{"formula": "Fe1 Mo1 V6", "sg": "P4/mmm", "case": "+2.4% biaxial strain parallel to (001)", "xc": "r2SCAN", "(001) out-of-plane strain [%]": -2.004}
{"formula": "Hf1 Mg1 Pt1 Zn1", "sg": "P4₂/mmc", "case": "+1.2% biaxial strain parallel to (001)", "xc": "r2SCAN", "(001) out-of-plane strain [%]": -1.744}
{"formula": "Hf2 In1 Sc4 Tl1", "sg": "P4/mmm", "case": "+0.75% biaxial strain parallel to (001)", "xc": "r2SCAN", "(001) out-of-plane strain [%]": -1.087}
{"formula": "Au1 Sb2 U1", "sg": "P4/nmm", "case": "+3% biaxial strain parallel to (001)", "xc": "PBEsol", "(001) out-of-plane strain [%]": -2.904}
{"formula": "Cd1 Hg1 Mg2 Te4", "sg": "I-4", "case": "-1.5% biaxial strain parallel to (001)", "xc": "HSE06", "(001) out-of-plane strain [%]": 1.921}
{"formula": "Fe1 Ni1 Pt6", "sg": "P4/mmm", "case": "+1.5% biaxial strain parallel to (001)", "xc": "PBEsol", "(001) out-of-plane strain [%]": -1.842}
{"formula": "F4 Tl2 Zn1", "sg": "I4/mmm", "case": "-1% biaxial strain parallel to (001)", "xc": "HSE06", "(001) out-of-plane strain [%]": 1.565}
{"formula": "Pd1 Si2 Ti1", "sg": "P4/mmm", "case": "-1% biaxial strain parallel to (001)", "xc": "r2SCAN", "(001) out-of-plane strain [%]": 1.028}
{"formula": "Nb4 Rh5 V1", "sg": "P4/mmm", "case": "+0.75% biaxial strain parallel to (001)", "xc": "r2SCAN", "(001) out-of-plane strain [%]": -0.667}
{"formula": "Ba2CoAuN", "sg": "P4/mmm", "case": "-0.5% biaxial strain in the (001) plane", "xc": "r2SCAN", "(001) out-of-plane strain [%]": 0.113}
{"formula": "CsPbBr3", "sg": "P4/mbm", "case": "+2.4% biaxial strain in the (001) plane", "xc": "HSE06", "(001) out-of-plane strain [%]": -1.087}
{"formula": "HfFePd6", "sg": "P4/mmm", "case": "-1.6% biaxial strain in the (001) plane", "xc": "PBEsol", "(001) out-of-plane strain [%]": 1.875}
{"formula": "chalcopyrite zinc silicon phosphide", "case": "+0.8% biaxial strain parallel to (001)", "xc": "HSE06", "(001) out-of-plane strain [%]": -0.752}
{"formula": "Ba2 Ir1 O4", "sg": "I4/mmm", "case": "+1% biaxial strain parallel to (001)", "xc": "r2SCAN", "(001) out-of-plane strain [%]": -0.597}
{"formula": "Ga4 Sc1 Ta2", "sg": "I4/mmm", "case": "-1.5% biaxial strain parallel to (001)", "xc": "r2SCAN", "(001) out-of-plane strain [%]": 0.844}
{"formula": "Ba2 Cu1 O6 W1", "sg": "I4/mmm", "case": "+2% biaxial strain parallel to (001)", "xc": "r2SCAN", "(001) out-of-plane strain [%]": -2.669}